DFT results

We ran DFT (r2SCAN) on Cr replacing Ge at a full screw dislocation in cubic Ge in Fd-3m (Burgers vector 1/2⟨110⟩, line along ⟨110⟩, core structure: glide set, reconstructed with a double period, one defect per 16.1 Å of line) and found that its distance from Cr to its nearest atom (at the core, charge -1) is 2.39 Å, its Löwdin charge of Cr (at the core, charge -1) is 0.79 e, its Hirshfeld moment of Cr (at the core, charge -1) is 3.37 μB, its distance of its best site from the core's centre (charge -1) is 0.6 Å and its excess Voronoi volume of its best site in the clean core (charge -1) is 5.3 %.
We ran DFT (PBEsol) on chromium replacing tantalum at the 71-degree mixed (1/2)⟨111⟩ dislocation in cubic Ta in Im-3m (1/2⟨111⟩(110) slip system, dislocation line along ⟨111⟩, one defect every 8.5 Å along the dislocation) and found that its distance from Cr to its nearest atom (in the bulk) is 2.75 Å and its Löwdin charge of Cr (in the bulk) is 0.34 e.
When Cr on Si's site at the C core of the basal 30° Shockley partial in SiC in P63mc (4H polytype, Burgers vector 1/3⟨1-100⟩, line along ⟨11-20⟩, glide plane (0001), core structure: glide set, with its core atoms paired along the line, one defect per 12.3 Å of line) is calculated with DFT (r2SCAN), the distance from Cr to its nearest atom (at the core, charge -1) is 2.02 Å, the Löwdin charge of Cr (at the core, charge -1) is 1.06 e, the Hirshfeld moment of Cr (at the core, charge -1) is 2.73 μB, the distance of its best site from the core's centre (charge -1) is 1.4 Å and the excess Voronoi volume of its best site in the clean core (charge -1) is 11.6 %.